First-principles data

MgAl2O4 [P3m1] by DFT (r2SCAN) => strongest Raman line efficiency 7.1 ×10⁻⁹ per cm per sr, total Raman efficiency 20 ×10⁻⁹ per cm per sr